At the rev-vdW-DF2 level, the decomposition of (CH3)3CNH2* to CH3C(CH2)(CH3)NH2* + H* over Rh(111) in the presence of coadsorbed cyclopentadienyl (Cp) at 1.9 nm⁻² (1.57 nm² cell) (remark: this method missed its lab check on clean surfaces' barriers; any barrier to entering the layer is left out) shows a transition-state energy referenced to the vapor-phase reactant of -0.46 eV. At the rev-vdW-DF2 level, the reaction Ti(N(CH3)2)2Cl2* → Ti(N(CH3)2)2Cl* + Cl* on Si-terminated C54-TiSi2(111) precovered with 7.3 CH3 per nm² (1.36 nm² cell) (remark: this method missed its lab check on clean surfaces' barriers; the layer has a lower arrangement that the search missed; the surface itself rearranges; counts from the reactant's rearranged layer; the top may be too high, as its layer is in a higher form than the reactant's; may include a further rebuilding of the surface) shows a transition-state energy referenced to the vapor-phase reactant of 1.14 eV. According to RPBE//rev-vdW-DF2, the reaction Al(N(CH3)2)2(EtCp)* → Al(N(CH3)2)(EtCp)* + N(CH3)2* on Al-terminated NiAl(100) has a transition-state energy referenced to the vapor-phase reactant of -0.97 eV. At the rev-vdW-DF2 level, SiH4* dissociation to SiH3* + H* on the (111) face of Si-terminated CoSi2 carrying 3.4 acetylacetonate per nm² (1.49 nm² cell, acac: acetylacetonate) (remark: this method missed its lab check on clean surfaces' barriers; the layer has a lower arrangement that the search missed; the surface itself rearranges; counts from the reactant's rearranged layer; the top may be too high, as its layer is in a higher form than the reactant's) shows a transition-state energy referenced to the vapor-phase reactant of 1.28 eV. According to RPBE//rev-vdW-DF2, the conversion of one adsorbed N2H4 to 2 adsorbed NH2 species on the ruthenium (0001) surface precovered by CO at an areal density of 9.8 per nm² (1.02 nm² cell) (remark: any barrier to entering the layer is left out) has a transition-state energy referenced to the vapor-phase reactant of 0.04 eV. According to RPBE//rev-vdW-DF2, the reaction ScCp2Cl* → ScCpCl* + (Cp)* on Al/Sc-terminated Al3Sc(111) precovered with 3.4 CH3CH(CH2)CH3 per nm² (2.03 nm² cell) (remark: DFT didn't follow the whole path) has a transition-state energy referenced to the vapor-phase reactant of 5.79 eV. According to r2SCAN+rVV10//rev-vdW-DF2, the reaction MoHCp(CO)3* → MoHCp(CO)2* + CO* on Mo(110) precovered with 11.4 O per nm² (1.75 nm² cell) (remark: the same calculation in rev-vdW-DF2 missed its lab check on clean surfaces' barriers; the layer has a lower arrangement that the search missed) has a transition-state energy referenced to the vapor-phase reactant of -2.91 eV and an ETS(covered) − ETS(clean), both relative to the gas phase of 3.06 eV. According to r2SCAN+rVV10//rev-vdW-DF2, the reaction RuCl2(CO)3* → RuCl2(CO)2* + CO* on Ru/Si-terminated CsCl-type RuSi(110) precovered with 5.1 Cl per nm² (0.97 nm² cell) (remark: the same calculation in rev-vdW-DF2 missed its lab check on clean surfaces' barriers; the saddle has no imaginary mode on a rigid slab; the layer rearranges into a higher form than its reference, and a lower one may exist) has a transition-state energy referenced to the vapor-phase reactant of -1.40 eV and an ETS(covered) − ETS(clean), both relative to the gas phase of 1.49 eV.